hybrid DFT (HSE06) predicts that GdFeO3-type erbium aluminate (remark: 4f levels left out) has a computed min. direct gap of 7.83 eV.

r2SCAN+rVV10 gives a (0 0 1) slab of La2Sc2Ge2O (I4/mmm, No. 139) a WF of 2.31 eV.

hybrid DFT (HSE06) gives GeSeS (P21/c) a computed bandgap energy of 2.69 eV.

DFT (r2SCAN) gives a (0 0 1) slab of α-magnesium silver antimonide (slab: large) a r2SCAN Ead(H2O) of -0.99 eV, a r2SCAN Ead(NH3) of -1.16 eV and an E_ads(H2O) − E_ads(NH3) (r2SCAN) of 0.171 eV.

r2SCAN+rVV10 predicts that mercuric oxide (HgO) (P3221, No. 154) has a mass density of 11.21 g/cc, an energy above the lowest-energy combination of other phases of -410 meV per atom and a cohesive energy of 2.24 eV atom⁻¹. When it is measured, the density is 11.14 g/cm³ (trigonal). When HgO (rhombic, Pnma) is measured, the cohesive energy is 2.0619 eV per atom (0 K).

DFT (r2SCAN) predicts that ordered In0.25Ga0.75N (P-43m, No. 215) has a mass density of 6.39 g/cc, an energy above the lowest-energy combination of other phases of 55 meV per atom and a cohesive energy of 4.22 eV atom⁻¹.

G0W0 with spin-orbit coupling gives HgBe2Se3 (Fdd2, No. 43) a computed bandgap energy of 2.79 eV.

r2SCAN+U predicts that alpha-CoV2O6 (C2/m) has a formation energy of -2.12 eV atom⁻¹.

DFT (r2SCAN) predicts that Ag2InBSe4 (I-4, No. 82) has a volume per atom of 23.5 Å³/atom.

DFT (r2SCAN) gives the (10-14) surface of CrB2 (R-3m) a WF of 5.01 eV. In the lab, CrB2 (P6/mmm) shows a work function of 3.2 eV (298 K).

DD-RSH-CAM with spin-orbit coupling predicts that Zn5In2S8 (C2, No. 5) has a computed bandgap energy of 3.24 eV. In experiments on Zn5In2S8 (hexagonal), the band gap is 2.84 eV.

r2SCAN+rVV10 gives Mg4VN4 (P-1) a computed bandgap energy of 0.26 eV.

DFT (r2SCAN) gives a (1 3 1) slab of Sc3CO2 (C2/m, No. 12) a WF of 1.73 eV.

DFT (r2SCAN) predicts that the (001) surface of Zr2Si (I4/mcm) has a γ_surf of 2.12 J m⁻².

hybrid DFT (HSE06) gives beta-zinc diphosphide (carriers: electrons) a HSE06 electron effective mass along the lightest direction of 0.17 m0, a largest principal electron effective mass (HSE06) of 1.19 m0, a conduction-band DOS effective mass from HSE06 of 0.48 m0, an assured electron DOS mass mde calculated with the HSE06 hybrid functional of 0.48 m0, a Nv*K* (electrons, HSE06) of 1.4 and an assured HSE06 conduction-band complexity factor of 1.4.

r2SCAN+rVV10 gives ScTi2N2 (Immm) a formation energy of -1.75 eV atom⁻¹.